Computed values

the reaction Ir(CH2CHCHCH2)(Cp)* → Ir(Cp)* + CH2CHCHCH2* on Ir(111) / RPBE//rev-vdW-DF2 (remark: only an estimate, as no saddle converged) / apparent activation energy relative to the gas-phase reactant 1.44 eV
α-titanium, P_Ti center / DFT-PBEsol (remark: this method missed its lab check) / lowest principal value of the force dipole tensor (positive when it dilates the crystal) -7.5 eV / intermediate eigenvalue of the elastic dipole tensor (positive for lattice expansion) -6.9 eV / largest principal value of the elastic dipole tensor (positive for lattice expansion) -6.9 eV
the aqueous cleavage of the Si-O bond of Si(CH3)2(OH)-OH (a cluster model of a low-k organosilicate) by HF with H3O⁺, 3 further explicit waters, etchant at 1 mol/L, its parts already together, direct path with no adduct / PBE0-D3(BJ)/SMD//B3LYP-D4 (remark: this method missed its lab check) / Gibbs energy of activation at 25 °C taken as the largest increase from the reactants or any preceding minimum 60.3 kJ/mol / decadic logarithm of the Eyring–Polanyi rate per bond in s⁻¹ at 25 °C with the pre-formed etchant complex at 1 mol dm⁻³ 2.2
alpha-Al2O3 (R-3c), Mg on Al's site next to a vacancy of O, charge 0, spin 1/2, about C1 symmetry, nucleus: Mg with 5 O at 1.94 to 2.08 Å, part of the defect, 3.28 Å from the atom with the most spin / PBEsol on HSE06 geometries (remark: the isotropic part lacks core polarization) / isotropic hyperfine constant a(²⁵Mg) -22.5 MHz / dipolar hyperfine constant b(²⁵Mg) with A∥ = a + 2b -2.05 MHz
Ag in place of one Ni atom 0.2 Å below the Al/Ni-terminated NiAl(110) surface / RPBE on rescaled rev-vdW-DF2 geometries (remark: the same calculation in rev-vdW-DF2 missed its lab check on pure metals) / Ag-for-Ni substitutional energy E_subst (reference states: pure solid Ag, pure ferromagnetic solid Ni) 0.46 eV / segregation energy relative to the equivalent site 4.2 Å below the surface (negative if this site is favored) -1.26 eV
gaseous SnCl2(NEtMe), name: dichloro(ethylmethylamido)tin / ωB97M-V//ωB97X-D3(BJ) / Cl 3p character of the orbital vacated on vertical ionization 36 % / Sn 5s character of the orbital vacated on vertical ionization 30 % / Sn 5p character of the orbital vacated on vertical ionization 24 % / N 2p character of the orbital vacated on vertical ionization 5 % / root-mean-square radius of the orbital emptied on vertical ionisation 2.1 Å
Pd on Ta's site in amorphous TaN, mean over sites / RPBE on r²SCAN geometries (remark: not checked against measurements; a learned potential made the glass) / energy of substitution with Pd and Ta chemical potentials taken from the bulk elements 1.95 eV
hydrogen abstraction by the Si-terminated NiSi2(111) surface (SiH3N(C(CH3)(NCH(CH3)2))(CH(CH3)2)* → SiH2N(C(CH3)(NCH(CH3)2))(CH(CH3)2)* + H*) / optB88-vdW//rev-vdW-DF2 (remark: not checked against measurements) / reaction energy E_rxn, non-interacting separate adsorbates -1.01 eV
a (001) superlattice of rutile TiO2 and SnO2, 1 and 1 cation planes in turn, stress-free / HSE06 on r²SCAN+rVV10 geometries (remark: not checked against measurements) / energy with respect to 0.5 rutile TiO2 + 0.5 rutile SnO2 51.0 meV per formula unit
two-atom system of uncharged H and Ni in free space, head-on approach along the lowest potential curve found, at the stated c.m. energy / scalar-relativistic ωB97M-V (remark: not checked against measurements) / minimum interatomic separation R_min in a collision at 1000 eV 0.1566 Å / minimum interatomic separation R_min in a collision at 3000 eV 0.0781 Å
bare Cu(111), Cl atom (in Cl3Si; bonded to Si, and to Cu of the surface) of reacted SiCl4 (split into Cl3Si (on Cu) and Cl (on Cu)), coverage 1.14 per nm² / r²SCAN+rVV10 (remark: other products may be lower) / internuclear distance of the chlorine-silicon bond 2.13 Å / Cl–Cu(surf) bond length 2.63 Å / height z (z = 0 at the top heavy atom of the adsorbate-free surface) 2.7 Å
gaseous Al(N(CH3)2)I2 / PBE0-D3(BJ) / magnitude of the electric dipole moment, μ 1.99 D / HOMO energy (E_HOMO) -6.82 eV / computed E_LUMO − E_HOMO 5.65 eV / zero-point energy, E_ZPE 222.5 kJ/mol / entropy S°(T) at T = 298 K 413 J/(mol K)